Calculations on an O atom (bonded to 1 In, 1 Ga and 2 Zn; 3.99 Å from the defect) at interstitial H (charge -1; as a hydroxyl; nearest metals In at 2.5 Å, Ga at 2.6 Å, Ga at 2.7 Å, In at 2.8 Å and Ga at 2.9 Å) in a-InGaZnO4 with r2SCAN meta-GGA (remark: such values missed their lab check; a learned potential made the glass; metals trap two of the electrons, and in HSE06 such forms are almost never as stable as charge +1) yield a nuclear quadrupole coupling constant C_Q of ¹⁷O of -2.64 MHz and an EFG asymmetry parameter η of 0.56.